Computed values

Formula; Symmetry; Case; Theory; Remark; Result
Sc2AsTe; R-3m, no. 166; -; HSE06; -; computed electronic band gap 0.00 eV
Sr2CaCu2; P4/mbm, no. 127; neutral Ar interstitial (Ar_i), pure-element reservoirs, 30-atom supercell; HSE06; doubtful: it includes the strain energy of another functional's geometry; formation energy E_f 2.87 eV
Y3Ge2Si2; C2/m; (001) surface, 20.0 Å film; HSE06; doubtful: it includes the strain energy of another functional's geometry; surface energy γ 1.03 J/m^2
ScRuSi; P-62m; Ga substituting for Si (9-fold site), 1 in 9; HSE03; -; electronic DOS in a window of about ±0.4 eV centered on the Fermi energy 0.151 states/eV per atom
PtCoO2; R-3m; Ag substituting for Pt, 1 in 7; r²SCAN+rVV10; -; substitutional energy 0.82 eV
ZrSnS3Se; Pmn2_1, no. 31; two-dimensional (2D) nanosheet, 1 monolayer; r²SCAN+D3(BJ); doubtful; electron affinity 6.18 eV
SrPtAs; I41md; K substituting for Sr, 1 in 10; r2SCAN; -; electronic DOS in a window of about ±0.4 eV centered on the Fermi energy 0.425 states/eV per atom
BaRhCu2; R3m, no. 160; (11-20) facet, 6.4-Å-thick slab; HSE06; -; computed electronic band gap 0.00 eV
MgZrZn2; -; (110)-oriented slab, ca. 12 Å thick, outermost magnesium exchanged for silver; r2SCAN; -; electronic DOS in a window of about ±0.2 eV centered on the Fermi energy 0.543 states/eV per atom
ZrGa2Al3; C2/c, no. 15; (001) facet, 3.9-Å-thick slab; HSE12s; -; workfunction 4.46 eV
TaMoS3Te; P2/m; sheet, 3 layers; r²SCAN+SOC; -; computed electronic band gap 0.00 eV
Hf4AuZnN2; P-6m2; (11-20) surface, 6.4 Å film; HSE06; -; workfunction 3.30 eV
KBe4As3; P4/mmm, no. 123; neutral missing Be atom (v_Be), pure-element reservoirs, 32-atom supercell; revTPSS; doubtful: it includes the strain energy of another functional's geometry; formation energy E_f 0.85 eV
TiNbCAs; P-3m1, no. 164; -; PET-MAD-S 1.6 (machine-learned potential); -; ΔHf -0.93 eV/atom
GaAl3PSb3; R3m; (11-20) surface, 6.4 Å film; HSE06; -; VBM depth below vacuum 5.43 eV
ZrTiN; Pmn2_1, no. 31; (100) facet, 4.7-Å-thick slab; r2SCAN; -; workfunction 3.36 eV
CaRh4P3; P4/mmm, no. 123; neutral missing Rh atom (v_Rh), pure-element reservoirs, 32-atom supercell; PET-OMat-S (machine-learned potential); -; formation energy E_f 1.56 eV
Ta4WCr; P4/mmm, no. 123; neutral missing Cr atom (v_Cr), pure-element reservoirs, 24-atom supercell; r²SCAN+rVV10; -; formation energy E_f 2.31 eV
Fr3IrF6; Fm-3m, no. 225; (110) facet, 10.2-Å-thick slab; r²SCAN+D3(BJ); -; computed electronic band gap 2.10 eV
ScHf3Pt2; -; (110)-oriented slab, roughly 8 angstroms thick, using the ordered phase's crystallographic axes; rev-vdW-DF2; -; workfunction 3.52 eV
HfSnS2Se2; C2/m; -; LDA; -; "computed largest spacing between adjacent energy levels near the Fermi level 0.497 eV; computed electronic gap between occupied and empty levels 0.497 eV"
Fe3Co2Pd; P4/mmm, no. 123; (101) facet, 10.4-Å-thick slab; r2SCAN; -; workfunction 4.29 eV
LaYTa2O8; C2, no. 5; Nb substituting for Ta (Nb_Ta) (site 1 of 2), on 1 of 4 sublattice sites; r2SCAN; -; "computed largest spacing between adjacent energy levels near the Fermi level 4.231 eV; computed electronic gap between occupied and empty levels 4.231 eV"
Ba3Sr2CaPd3Ag3; C2, no. 5; -; PBEsol; -; ΔHf -0.39 eV/atom
La3Au2As4; -; (010)-oriented slab, ~8 Å thick, indexed on the ordered crystal's axes, outermost As replaced by Bi; HSE06; -; computed electronic band gap 0.00 eV
HfCuSi2; -; (100)-oriented slab, ca. 7 Å thick, outermost copper exchanged for nickel; r2SCAN; -; workfunction 4.36 eV
Li3LaAt6; C2; -; r2SCAN; -; "a 7.799 angstrom; b-axis length 13.62 angstrom; lattice parameter c 7.793 angstrom"
B1 scandium monophosphide; -; neutral missing Sc atom (v_Sc), 32-atom host supercell, P-rich regime; PET-OMat-S (machine-learned potential); -; formation energy E_f 3.09 eV
KMgSbCl6; P312; -; r2SCAN; doubtful; directional harmonic mean hole mass ⟨1/mh*⟩⁻¹ 8.037 m0
BiSb5Se4S2Te3; P1, no. 1; -; HSE06+D3; doubtful; directional harmonic mean hole mass ⟨1/mh*⟩⁻¹ 0.440 m0
Sc4Ga2CN; P-3m1, no. 164; neutral missing N atom (v_N), pure-element reservoirs, 32-atom supercell; r²SCAN+SOC; doubtful: it includes the strain energy of another functional's geometry; formation energy E_f 4.79 eV
Rb2MgClBr3; Immm; (100) surface, 10.0 Å film; r2SCAN; -; computed smallest direct gap 4.667 eV